Computed values

Within r2SCAN+rVV10, the reaction In-O-H* + GaMe3 → In-O-GaMe2* + CH4 (next cycle's ligand exchange; following O-H* + InMe3 → O-InMe2* + CH4 and then O-InMe2* + H2O → O-InMe(OH)* + CH4 and then O-InMe(OH)* + H2O → O-In(OH)2* + CH4; the grafted In is bonded to one O and one OH of the surface) on α-cristobalite SiO2(101) with 4.9 single silanols per nm² (1.63 nm² cell) (remark: the saddle covers only a later part of the step; the starting surface has a lower form) is found to have a zero-point correction to the activation barrier (from the start of the path) of -0.14 eV and a ΔZPE (separated reactants → transition state) of -0.05 eV.